First-principles data

## B1 lithium chloride
PBEsol results
cell parameter a: 5.061 Å
density: 2.172 g cm⁻³
mean nearest-neighbor separation: 2.530 Å
average distance between Cl and its 6 nearest neighbours: 2.530 Å
observed: a = 5.15 Å (rock salt), density 2.068 g/cm³ (rock-salt, 298 K)

## delafossite silver indium oxide, biaxially strained by +2.4% in the (0001) plane
PBEsol results
remark: doubtful: the gap is so narrow that the bands may be inverted
conduction-band effective mass: 0.30 m0